Simulation summary

Crystal & Space group & Case & Theory & Result \\
\hline
Fe2CoAl & P4/mmm & (110) surface, 3.9 Å film & BLYP & work function 3.95 eV \\
AlN & - & neutral N vacancy in a sheet, 32-atom simulation cell & HSE06+D3(BJ) & valence band maximum below the vacuum level 2.91 eV \\